Task: estimate the r²SCAN result for Ti4Ta2Mo [#2].
Answer: C44 35.3 GPa, C55 23.8 GPa, C66 26.1 GPa, C14 -1.7 GPa, C15 3.6 GPa and C16 -6.5 GPa

Task: estimate the r2SCAN+U result for Ba2LaNpO6 [P21/c].
Answer: energy above the convex hull 0.0 meV/atom and density 7.08 g/cm3

Task: estimate the r²SCAN result for Ba2Pt3CuSb4 [#115].
Answer: resistivity–mean free path product along the worst axis 45.0 ×10⁻¹⁶ Ω m²

Q: What does r²SCAN give for Au5Ga2Bi2 [#2]?
A: The Au 5d PDOS at EF (states/eV/Au atom) is 0.085, the Ga 4s PDOS at EF (states/eV/Ga atom) is 0.073, the Ga 4p PDOS at EF (states/eV/Ga atom) is 0.38, the Bi 6s PDOS at EF (states/eV/Bi atom) is 0.019 and the Bi 6p PDOS at EF (states/eV/Bi atom) is 0.69.

Q: What does r²SCAN give for La3YTi4O14 [#166]?
A: The electron effective mass in the ab plane is 1.3 m₀ and the effective electron mass in the c direction is 1.2 m₀.

Task: estimate the r2SCAN+U result for 4H-SrMnO3 [#194].
Answer: energy offset ΔE to the next same-spin valence band 0.17 eV

Task: estimate the r²SCAN result for La2MnFe2 [C2/m].
Answer: unsigned quadrupole coupling constant (QCC) of Mn 71.2 MHz, max. NQR freq. (Mn) 20.1 MHz, zz component of the Fe electric-field-gradient tensor in its principal axis system 4.50 ×10²¹ V/m² and asymmetry parameter of the electric field gradient at Fe 0.13

Task: estimate the HSE result for Y2Cu2O5 [#33].
Answer: calculated Eg 3.61 eV

Q: What does r²SCAN give for 193Ir Mössbauer spectroscopy of TaNbIr2Sn2 [#6]?
A: The average isomer shift relative to Ir metal is 1.08 mm/s.

Task: estimate the r²SCAN result for EuFe2AsN [#63].
Answer: cell volume per atom 14.9 Å³/atom

Task: estimate the HSE result for Ba5Nb2O9(O2) [#15].
Answer: calculated Eg 4.23 eV

Q: What does r2SCAN+rVV10 give for KTlGeSe3 [#12]?
A: The conduction-band density-of-states effective mass is 1.8 m₀, the conduction band effective density of states Nc at room temperature is 5.9e+19 cm^-3, the E_CB2 − E_CB1 is 0.66 eV, the mh is 1.2 m₀, the m*_DOS,h is 2.9 m₀ and the effective valence band density of states (300 K) is 1.2e+20 cm^-3.

Task: estimate the r²SCAN result for Pd8SiAs2 [#12].
Answer: C11 200 GPa, C12 135 GPa, C13 128 GPa, C22 229 GPa, C23 161 GPa and C33 208 GPa

Q: What does r²SCAN give for Hf3MnFe8 [R3m]?
A: The cell volume per atom is 14.0 Å³/atom.

Task: estimate the r2SCAN + spin-orbit coupling result for C4H12O6P2 [#2].
Answer: magnitude of the valence-band spin splitting 0.00 meV, valence-band spin-splitting constant 0.00 eV Å, conduction-electron spin splitting 0.00 meV and spin-splitting parameter α of the conduction band 0.00 eV Å

Q: What does r2SCAN+U give for K2UI2Br4 [C2/m]?
A: The modulus of the U atomic spin moment with SO coupling is 1.86 Bohr magnetons.

Task: estimate the r²SCAN result for Na5EuTaP4 [#9].
Answer: energy offset ΔE to the next same-spin valence band 0.00 eV and energy distance to the opposite-spin VBM 1.19 eV

Task: estimate the r2SCAN+rVV10 result for Sr2LaAl2Sb4 [#12].
Answer: density of states at the Fermi level 0.40 per eV per atom

Q: What does r2SCAN + spin-orbit coupling give for KCu2AsBr6 [R-3]?
A: The magnitude of the valence-band spin splitting is 0.00 meV, the valence-band spin-splitting constant is 0.00 eV Å, the conduction-electron spin splitting is 0.00 meV and the spin-splitting parameter α of the conduction band is 0.00 eV Å.

Q: What does r²SCAN give for TiV6Cr2 [#12]?
A: The resistivity–mean free path product along the worst axis is 12.3 ×10⁻¹⁶ Ω m² and the current spin polarization is 9 %.

Task: estimate the r²SCAN result for Ba3Pd7Au2 [#166].
Answer: absorption cross section per unit volume of a small sphere in water from 400 to 700 nm 15 μm²/μm³ and absorption cross section per unit volume of a small sphere in water from 700 to 1350 nm 3.3 μm²/μm³

Task: estimate the r²SCAN result for CaCo4Ga8 [#139].
Answer: logarithmic volume derivative of the magnetic moment 2.95 and B 107 GPa

Q: What does r²SCAN give for BaCu6Te6Se [#3]?
A: The enthalpy of formation is -0.38 eV per atom.

Task: estimate the r²SCAN result for Ta2Pd8Ga [Immm].
Answer: per-atom electron population of the occupied Ta(5d) states 3.7, normalized first moment of the occupied Ta 5d projected density of states about EF -3.25 eV, per-atom electron population of the occupied Pd(4d) states 9.2, normalized first moment of the occupied Pd 4d projected density of states about EF -3.53 eV, per-atom electron population of the occupied Ga(4s) states 1.1 and normalized first moment of the occupied Ga 4s projected density of states about EF -7.39 eV